First-principles data

When interstitial Co in Ti2N (P42/mnm) is calculated with PBEsol on r²SCAN geometries (remark: not checked against measurements), the solution energy of Co relative to bulk Co is 2.68 eV.